Computed values

Within DFT-r2SCAN, Al$_{8}$Fe$_{4}$Np (space group I4/mmm) is found to have a volume of 14.7 Å³/atom.
A (010) slab of IrFeZr (space group Imma) was studied in DFT-r2SCAN, where its surface energy equals 2.53 J/m2.
Within DFT-r2SCAN, a (001) slab of Nd$_{2}$SiS (space group I4$_{1}$/amd) (remark: on (001), C next to Nd, H to Nd and Si) is found to have a barrier to splitting gaseous CH4 in r2SCAN of 1.306 eV, a barrier to splitting adsorbed CH4 in r2SCAN of 1.46 eV, a transition-state energy for splitting CH4 in r2SCAN of 1.31 eV and an energy of CH4's fragments side by side in r2SCAN of 0.97 eV.
A (10$\bar{1}$0) slab of WC-type OsB was studied in DFT-r2SCAN, where its surface energy equals 3.15 J/m2.